Calculated properties

According to r²SCAN, Y₄Ni₃Ru in P4/mmm, tetragonal has a shortest Y–Ni bond length of 2.91 angstrom and a shortest Y–Ru bond length of 2.92 angstrom.